{"compound": "zinc blende ZnTe", "system": "substitutional O impurity at the Te site (O_Te), neutral, O relaxed off the site", "method": "HSE06 (partly with r2SCAN force constants) + T-matrix", "remark": "not checked against measurements", "lowest resonance frequency of phonon scattering from scattering phase shifts, sharp and broad resonances alike [THz]": 2.4}
{"compound": "reaction dmap* → CH3N(CH3)CH2C(CH3)O* + H* on Al/Ni-terminated NiAl(110) precovered with 2.4 dmap per nm²", "system": "1.64 nm² cell, dmap: 1-dimethylamino-2-propoxide", "method": "r2SCAN+rVV10//rev-vdW-DF2", "remark": "the same calculation in rev-vdW-DF2 missed its lab check on clean surfaces' barriers; the layer has a lower arrangement that the search missed; the layer rearranges into a higher form than its reference, and a lower one may exist; it binds differently on the clean surface; the clean surface's cell may differ in width", "TS energy shift, covered minus clean surface, gas-referenced [eV]": 1.19}
{"compound": "gas-phase Si(CH3)4 + CH3 → Si(CH2)(CH3)3 + CH4 abstraction transition state", "system": "doublet path", "method": "ωB97X-D3(BJ)", "absolute frequency of the imaginary mode [cm^-1]": 1805, "net Hirshfeld charge on the first reactant moiety [e]": 0.01, "total spin population on the atoms of the first reactant": 0.49}
{"compound": "aqueous conversion of [Hf(C3H4O3)(H2O)6]²⁺ (dodecahedral, singlet, ligand bound by 1 alcohol O and 1 carboxyl O) to [Hf(C3H5O3)(OH)(H2O)5]²⁺ (dodecahedral, singlet, ligand bound by 1 alcohol OH and 1 carboxyl O, protonated at coordinated alcohol O)", "system": "balanced by liquid water; ligand, in any protonation state: L-lactate", "method": "LC-ωPBE-D3(BJ)/SMD//B3LYP-D4 with no outer waters", "remark": "not checked against measurements", "standard-state Gibbs free energy change (25 °C) [kJ mol⁻¹]": 4.9}
{"compound": "monoclinic (P21/c) HfO2 with Gd on 12.5% of the cation sites and compensating vacancies on 3.12% of the O sites", "system": "clamped to the polar phase's (001) plane at 0% biaxial strain, in its own lowest orientation, one quasi-random Hf28Gd4O62 cell", "method": "r2SCAN+rVV10", "average bond distance of Gd to its bonded neighbors [Å]": 2.307}
{"compound": "SiHOC(CH3)(CHC(CH3)(O))* → acac* + SiH* on Ir(100)", "system": "acac: acetylacetonate", "method": "RPBE//rev-vdW-DF2", "activation energy from the adsorbed reactant [eV]": 0.23}
{"compound": "HfSiO4", "space_group": "I41/amd", "system": "Si on Hf's site next to Y on Hf's site, charge -1, Cs symmetry, local vibrational mode: the only one, mostly of atoms other than the defect's Si, in a phonon gap", "method": "HSE06 at r2SCAN's lattice", "remark": "its lab check passed, but had no case like this", "harmonic frequency calculated in the 96-atom host supercell with one k-point [cm^-1]": 777}
{"compound": "reaction of the F⁻ anion with Sn(OH)3–OSn(OH)3 (model compound for SnO2) that cleaves the Sn–O linkage in water", "system": "6 further explicit waters, etchant at 1 mol/L, a path on which the metal first binds the new group", "method": "LC-ωPBE-D3(BJ)/SMD//B3LYP-D4", "remark": "this method missed its lab check; no saddle was found, so a constrained structure stands in for it; includes the metal's uptake of water; the metal may hold too few waters; forms with a further bridge, which can be much lower, were left out", "free energy of the second transition state (Sn–O bond breaking) relative to the isolated reactants at 25 °C [kJ mol⁻¹]": -89.6}
{"compound": "reaction Ti(CH3)2Cp2* → Ti(CH3)2(Cp)* + (Cp)* on Si-terminated C54-TiSi2(111) precovered with 5.5 I per nm²", "system": "1.82 nm² cell", "method": "RPBE//rev-vdW-DF2", "remark": "DFT didn't follow the whole path; it binds differently on the clean surface", "TS energy shift, covered minus clean surface, gas-referenced [eV]": 0.59}
{"compound": "Ni interstitial in a-Si2N2O", "system": "charge -1, Fermi level at mid-gap, mean over cells' lowest sites", "method": "r2SCAN+rVV10 on r2SCAN geometries", "remark": "not checked against measurements; a learned potential made the glass; the guest binds to a flaw of the glass in some cells", "solution energy relative to bulk Ni [eV]": 2.03, "formation energy with μ_Ni set to the energy of an isolated Ni atom [eV]": -2.82}
{"compound": "La-doped polar orthorhombic HfO2 (Pca2₁) with La on 6.25% of cation sites and charge-compensating vacancies on 1.56% of O sites", "system": "(111) film at 0% biaxial strain, one quasi-random Hf30La2O63 cell, uniform polarization reversal with the polar and spacer layers swapping roles", "method": "HSE06 on r2SCAN+rVV10 geometries", "remark": "not checked against measurements; another path to the same state is lower", "ferroelectric switching energy barrier [meV per formula unit]": 64.7}
{"compound": "near-interface H interstitial in the o-HfO2(100)/a-Al2O3 stack", "system": "1.5 Å into the orthorhombic HfO2 from interface 1, bonded to 1 Hf + 1 O at charge +1, bonded to 2 Hf at charge -1", "method": "hybrid DFT (HSE06)", "remark": "one site in one model; a metastable level; the H stays a proton, with its electrons on the stack's own atoms; this method missed its lab check; includes rebonding", "optical charge transition level from 0 to +1 with respect to the VBM of orthorhombic-phase HfO2, positive upward [eV]": 3.90, "E_relax after vertical transition (0 → +1) [eV]": 1.56, "mass-weighted distortion ΔQ (+1/0) [amu^½ Å]": 8.2}